Simulation summary

P2Se3 in C2/m by r2SCAN+D3(BJ) -> energy of formation 0.03 eV/atom
SrPt4Ga2 in P42/mnm by optB88-vdW (remark: doubtful: it includes the strain energy of another functional's geometry) -> energy of formation -0.75 eV/atom
Ta2Ru3Rh3 in Pm, no. 6 by DFT-PBEsol -> energy of formation -0.38 eV/atom
Ga4SiO8 in C2/m, no. 12 by DFT-r2SCAN -> energy of formation -2.24 eV/atom